Calculated properties

formula	space group	theory	result
As1 V2	I4/mmm	DFT-r2SCAN	net magnetization 0.00 μB per atom
As4 Ni4 Ta5	I4/m	DFT-r2SCAN	formation energy per atom -0.46 eV per atom